At the PBEsol level, CdY₂PbO₆ (R3, no. 146) (on the lattice of CdBi2PbO6) shows a lowest optical phonon at the zone centre (negative if imaginary) of 81.94 cm⁻¹.